Computed values

crystal; case; method; remark; shortest cell edge in the pseudocubic setting [Å]; median of the three pseudocubic lattice parameters [Å]; long-axis lattice parameter of the pseudocubic cell [Å]
non-polar orthorhombic (Pbcn) HfO2 with Sc on 6.25% of the cation sites and compensating vacancies on 1.56% of the O sites; clamped to the polar phase's (001) plane at -1% biaxial strain, in its own lowest orientation, one quasi-random Hf30Sc2O63 cell; r2SCAN+rVV10; not checked against measurements; 4.969; 5.172; 5.630
La-doped polar orthorhombic Hf0.5Zr0.5O2 (Pca2₁) with La on 12.5% of cation sites and charge-compensating vacancies on 3.12% of O sites; Hf14Zr14La4O62 SQS supercell, one configuration, matched to the polar phase's (001) plane at 0% biaxial strain, own lowest-energy orientation; r2SCAN+rVV10; not checked against measurements; 5.112; 5.161; 5.287
antipolar orthorhombic (Pbca) ZrO2 with uncompensated vacancies on 1.56% of the O sites; clamped to the polar phase's (111) plane at +2% biaxial strain, in its own lowest orientation, Zr32O63 cell; LDA; not checked against measurements; 5.042; 5.057; 5.253
HfO2 in the antipolar Pbca structure, dual-substituted on the cation sublattice with 6.25% Sr and 12.5% Ta; unstressed, disorder represented by a single Hf26Ta4Sr2O64 quasirandom cell; r2SCAN; not checked against measurements; 5.025; 5.084; 5.246
Y-doped polar orthorhombic ZrO2 (Pca2₁) with Y on 12.5% of cation sites and charge-compensating vacancies on 3.12% of O sites; Zr28Y4O62 SQS supercell, one configuration, matched to the polar phase's (111) plane at +2% biaxial strain, own lowest-energy orientation; r2SCAN+rVV10; "not checked against measurements; the best-oriented polar phase is strongly distorted"; 5.148; 5.182; 5.317
ZrO2 in the tetragonal P42/nmc phase with 3.12% silicon and 3.12% cerium substitution on the cation sublattice; unstressed, disorder represented by a single Zr30SiCeO64 quasirandom cell; PBEsol; not checked against measurements; 5.072; 5.078; 5.169
tetragonal (P42/nmc) HfO2 with Sc on 12.5% of the cation sites and W on 6.25% of the cation sites; stress-free, one quasi-random Hf26Sc4W2O64 cell; r2SCAN; "not checked against measurements; the tetragonal cell is distorted, and is tetragonal only on average"; 5.054; 5.081; 5.184
HfO2 in the antipolar Pbca structure, dual-substituted on the cation sublattice with 6.25% Y and 6.25% Nb; Hf28Y2Nb2O64 SQS supercell, one configuration, matched to the polar phase's (001) plane at +2% biaxial strain, own lowest-energy orientation; r2SCAN+rVV10; not checked against measurements; 4.927; 5.131; 5.345
orthorhombic antipolar Hf0.25Zr0.75O2 (space group No. 61, Pbca) containing scandium on 6.25% of its cation sites and charge-balancing oxygen vacancies on 1.56% of its O sites; unstressed, disorder represented by a single Zr23Hf7Sc2O63 quasirandom cell; PBEsol; not checked against measurements; 5.015; 5.076; 5.233
orthorhombic antipolar Hf0.5Zr0.5O2 (space group No. 61, Pbca) containing erbium on 6.25% of its cation sites and charge-balancing oxygen vacancies on 1.56% of its O sites; Hf15Zr15Er2O63 SQS supercell, one configuration, matched to the polar phase's (001) plane at +2% biaxial strain, own lowest-energy orientation; LDA; not checked against measurements; 4.905; 5.111; 5.310
Gd-doped polar orthorhombic HfO2 (Pca2₁) with Gd on 6.25% of cation sites and charge-compensating vacancies on 1.56% of O sites; Hf30Gd2O63 SQS supercell, one configuration, matched to the polar phase's (001) plane at -1% biaxial strain, own lowest-energy orientation; LDA; not checked against measurements; 4.946; 5.065; 5.147
Pca2₁ Hf0.5Zr0.5O2 with an uncompensated oxygen-vacancy concentration of 1.56% of the O sublattice; Hf16Zr16O63 SQS supercell, one configuration, matched to the polar phase's (001) plane at +2% biaxial strain, own lowest-energy orientation; LDA; not checked against measurements; 4.925; 5.097; 5.301
lanthanum and vanadium co-doped HfO2, monoclinic P21/c polymorph, 6.25% and 6.25% of cation sites respectively; unstressed, disorder represented by a single Hf28La2V2O64 quasirandom cell; PBEsol; not checked against measurements; 5.117; 5.172; 5.345
Be-doped polar orthorhombic Hf0.5Zr0.5O2 (Pca2₁) with Be on 3.12% of cation sites and charge-compensating vacancies on 1.56% of O sites; Zr16Hf15BeO63 SQS supercell, one configuration, matched to the polar phase's (111) plane at -2% biaxial strain, own lowest-energy orientation; r2SCAN+rVV10; not checked against measurements; 5.002; 5.040; 5.209
Lu-doped polar orthorhombic Hf0.5Zr0.5O2 (Pca2₁) with Lu on 6.25% of cation sites and charge-compensating vacancies on 1.56% of O sites; Hf15Zr15Lu2O63 SQS supercell, one configuration, matched to the polar phase's (001) plane at -2% biaxial strain, own lowest-energy orientation; r2SCAN+rVV10; not checked against measurements; 4.950; 5.150; 5.279
tetragonal (P42/nmc) Hf0.75Zr0.25O2 with Ti on 6.25% of the cation sites; stress-free, one quasi-random Hf23Zr7Ti2O64 cell; LDA; not checked against measurements; 5.006; 5.007; 5.118
non-polar orthorhombic (Pbcn) ZrO2 with S on 3.12% of the anion sites; supercell of Zr32O62S2, σ_ij = 0 for all components; r2SCAN; not checked against measurements; 5.048; 5.245; 5.708
Lu-doped polar orthorhombic ZrO2 (Pca2₁) with Lu on 6.25% of cation sites and charge-compensating vacancies on 1.56% of O sites; Zr30Lu2O63 SQS supercell, one configuration, matched to the polar phase's (001) plane at +2% biaxial strain, own lowest-energy orientation; PBEsol; not checked against measurements; 4.999; 5.162; 5.366
Hf0.5Zr0.5O2 in the tetragonal P42/nmc phase with 9.38% gallium and 9.38% phosphorus substitution on the cation sublattice; unstressed, disorder represented by a single Hf13Zr13Ga3P3O64 quasirandom cell; HSE06; "not checked against measurements; the tetragonal cell is distorted, and is tetragonal only on average"; 5.060; 5.062; 5.181
HfO2 in the antipolar Pbca structure, dual-substituted on the cation sublattice with 9.38% Ga and 9.38% P; unstressed, disorder represented by a single Hf26Ga3P3O64 quasirandom cell; r2SCAN; not checked against measurements; 4.975; 5.109; 5.213
antipolar orthorhombic (Pbca) HfO2 with uncompensated vacancies on 3.12% of the O sites; clamped to the polar phase's (001) plane at +2% biaxial strain, in its own lowest orientation, Hf32O62 cell; r2SCAN; not checked against measurements; 4.926; 5.128; 5.350
Er-doped polar orthorhombic HfO2 (Pca2₁) with Er on 6.25% of cation sites and charge-compensating vacancies on 1.56% of O sites; Hf30Er2O63 SQS supercell, one configuration, matched to the polar phase's (111) plane at -2% biaxial strain, own lowest-energy orientation; LDA; not checked against measurements; 4.966; 4.995; 5.145
polar orthorhombic (Pca21) ZrO2 with Nd on 6.25% of the cation sites and compensating vacancies on 1.56% of the O sites; clamped to the polar phase's (001) plane at -2% biaxial strain, in its own lowest orientation, one quasi-random Zr30Nd2O63 cell; r2SCAN; not checked against measurements; 4.994; 5.205; 5.332
tetragonal (P42/nmc) Hf0.5Zr0.5O2 with Na on 6.25% of the cation sites and compensating vacancies on 4.69% of the O sites; stress-free, one quasi-random Hf15Zr15Na2O61 cell; r2SCAN; "not checked against measurements; the tetragonal cell is distorted, and is tetragonal only on average"; 5.110; 5.116; 5.139
O-deficient, Ho-doped monoclinic ZrO2 (P21/c), 12.5% of cation sites holding Ho and 3.12% of O sites empty for charge neutrality; unstressed, disorder represented by a single Zr28Ho4O62 quasirandom cell; r2SCAN; not checked against measurements; 5.197; 5.241; 5.354
orthorhombic antipolar ZrO2 (space group No. 61, Pbca) containing aluminum on 12.5% of its cation sites and charge-balancing oxygen vacancies on 3.12% of its O sites; Zr28Al4O62 SQS supercell, one configuration, matched to the polar phase's (001) plane at -2% biaxial strain, own lowest-energy orientation; LDA; not checked against measurements; 4.884; 5.066; 5.148
orthorhombic antipolar ZrO2 (space group No. 61, Pbca) containing scandium on 12.5% of its cation sites and charge-balancing oxygen vacancies on 3.12% of its O sites; Zr28Sc4O62 SQS supercell, one configuration, matched to the polar phase's (001) plane at 0% biaxial strain, own lowest-energy orientation; r2SCAN; not checked against measurements; 5.074; 5.109; 5.251
Ga-doped polar orthorhombic Hf0.5Zr0.5O2 (Pca2₁) with Ga on 12.5% of cation sites and charge-compensating vacancies on 3.12% of O sites; Hf14Zr14Ga4O62 SQS supercell, one configuration, matched to the polar phase's (001) plane at +2% biaxial strain, own lowest-energy orientation; r2SCAN; not checked against measurements; 4.981; 5.127; 5.377
Hf0.5Zr0.5O2 in the tetragonal P42/nmc phase with 6.25% aluminum and 6.25% tantalum substitution on the cation sublattice; Hf14Zr14Al2Ta2O64 SQS supercell, one configuration, matched to the polar phase's (001) plane at 0% biaxial strain, own lowest-energy orientation; PBEsol; "not checked against measurements; the tetragonal cell is distorted, and is tetragonal only on average"; 4.996; 5.051; 5.243
antipolar Pbca phase of HfO2 with 6.25% Sn substitution on the cation sublattice; Hf30Sn2O64 SQS supercell, one configuration, matched to the polar phase's (111) plane at -2% biaxial strain, own lowest-energy orientation; PBEsol; not checked against measurements; 4.961; 5.014; 5.183
Pca2₁ Hf0.5Zr0.5O2 with an uncompensated oxygen-vacancy concentration of 3.12% of the O sublattice; Hf16Zr16O62 SQS supercell, one configuration, matched to the polar phase's (111) plane at 0% biaxial strain, own lowest-energy orientation; LDA; not checked against measurements; 4.990; 5.002; 5.195
lanthanum and tantalum co-doped Hf0.5Zr0.5O2, monoclinic P21/c polymorph, 6.25% and 6.25% of cation sites respectively; Hf14Zr14La2Ta2O64 SQS supercell, one configuration, matched to the polar phase's (001) plane at +2% biaxial strain, own lowest-energy orientation; r2SCAN+rVV10; not checked against measurements; 5.164; 5.180; 5.378